DFT (r2SCAN) predicts that Ni2AlSi [P4/mmm] has a formation energy of -0.54 eV per atom.